Computed values

formula, theory, remark, thermochemical threshold at 0 K [eV]
reaction HfF₂(OH)₂(g) + e⁻ → HfF₂(OH)(g) + OH⁻(g), ωB97M-V//ωB97X-D3(BJ), not checked against measurements, 4.06